According to WC, CoIrRuNb in #47 ((001) biaxial strain, ε∥ = +1.6%, ε⊥ = 0) has a density of states within about 0.2 eV of the Fermi level of 0.891 states/eV per atom and a mean Fermi velocity of 3.916 10⁵ m/s.
According to SCAN, gamma-TiAl in P4/mmm has a density of states within about 0.2 eV of the Fermi level of 0.778 states/eV per atom and a mean Fermi velocity of 4.099 10⁵ m/s.
At the rVV10 level, TiMo2S3Se3 in #156 shows a density of states within about 0.2 eV of the Fermi level of 0.461 states/eV per atom, a shear modulus (Hill average) of 28.81 GPa, a Young's modulus (Hill average) of 71.44 GPa, an elastic constant C11 of 132.2 GPa, an elastic constant C12 of 17.88 GPa and an elastic constant C13 of 25.05 GPa.
According to HSE06, SnCd3Se2Te2 in #42 has a density of states within about 0.2 eV of the Fermi level of 0.107 states/eV per atom.
At the rSCAN level, dihafnium sulfide in #194 (-1.5% (0001) biaxial strain) (remark: doubtful) shows a density of states within about 0.2 eV of the Fermi level of 0.469 states/eV per atom.
At the GGA-PBEsol level, GaBi3P4 in #6 shows a density of states within about 0.2 eV of the Fermi level of 0.265 states/eV per atom.
According to PBEsol+SOC, AlCuRh2 in #225 has a density of states within about 0.2 eV of the Fermi level of 0.988 states/eV per atom.
According to r²SCAN, Ru3Ni2 in #166 has a density of states within about 0.2 eV of the Fermi level of 1.395 states/eV per atom.
According to HSE06, PtV in #123 has a density of states within about 0.2 eV of the Fermi level of 0.418 states/eV per atom and a mean Fermi velocity of 7.054 10⁵ m/s.
At the TM level, PdHf2N in #166 shows a density of states within about 0.2 eV of the Fermi level of 0.536 states/eV per atom and a mean Fermi velocity of 4.069 10⁵ m/s.
At the GGA-PBEsol level, Ga2Mg6N in #225 shows a density of states within about 0.2 eV of the Fermi level of 0.438 states/eV per atom.
According to GGA-PBEsol, In4Rh3 in #65 has a density of states within about 0.2 eV of the Fermi level of 0.477 states/eV per atom, a shear modulus (Hill average) of 57.25 GPa, a Young's modulus (Hill average) of 151.5 GPa, a Poisson's ratio (Hill average) of 0.323, a longitudinal speed of sound in a polycrystal of 4.663 km/s and a transverse speed of sound in a polycrystal of 2.383 km/s.
At the r2SCAN+SOC level, AgCdZrHf in #99 shows a density of states within about 0.2 eV of the Fermi level of 0.370 states/eV per atom and a mean Fermi velocity of 5.174 10⁵ m/s.
At the r²SCAN level, PdTa in #129 ([100] axis strained by +1.6%, remaining dimensions unchanged) shows a density of states within about 0.2 eV of the Fermi level of 0.514 states/eV per atom, a mean Fermi velocity of 4.702 10⁵ m/s, an energy relative to the unstrained cell of 3.591 meV/atom and a uniaxial stress, positive in tension of 4.348 GPa.
According to LDA, AlRh3 in #139 (constrained to the Ag3Al lattice) has a density of states within about 0.2 eV of the Fermi level of 1.199 states/eV per atom and a mean Fermi velocity of 1.911 10⁵ m/s.
According to vdW-DF-cx, Cr2SrC2 in #139 ((001) biaxial strain, ε∥ = +1%, ε⊥ = 0) has a density of states within about 0.2 eV of the Fermi level of 0.898 states/eV per atom, a largest spin moment on one atom of 0.001 μB, an energy relative to the unstrained cell of 1.478 meV/atom and a mean in-plane stress, positive in tension of 1.997 GPa.
According to r²SCAN, In3Se2S2 in #12 has a density of states within about 0.2 eV of the Fermi level of 0.184 states/eV per atom.
At the HSE06 level, Ag5Au in #123 shows a density of states within about 0.2 eV of the Fermi level of 0.222 states/eV per atom.
According to GGA-PBEsol, Ti5Zr in #65 has a density of states within about 0.2 eV of the Fermi level of 1.757 states/eV per atom, a Drude plasma energy (mean over directions) of 3.520 eV and a resistivity times mean free path, ρλ (mean over directions) of 10.24 10⁻¹⁶ Ω m².
At the LDA level, W2TaN3 in #155 (constrained to the TaNb2N3 lattice) shows a density of states within about 0.2 eV of the Fermi level of 0.459 states/eV per atom.
At the HISS level, Ru2Nb2CN in #6 (constrained to the Mo2Ru2CN lattice) shows a density of states within about 0.2 eV of the Fermi level of 0.420 states/eV per atom.
According to r2SCAN-L, Cu4IrNb in #216 (remark: doubtful: the average over energy may be far from the value at the Fermi level itself, and can even change the other way) has a density of states within about 0.2 eV of the Fermi level of 0.224 states/eV per atom.
At the HSE06 level, HfSc3Sb2C2 in #156 shows a density of states within about 0.2 eV of the Fermi level of 0.420 states/eV per atom.
At the HSE06 level, V2DyO6 in #162 shows a density of states within about 0.2 eV of the Fermi level of 0.389 states/eV per atom, a spin polarisation near the Fermi level of -100 % and a largest spin moment on one atom of 4.954 μB.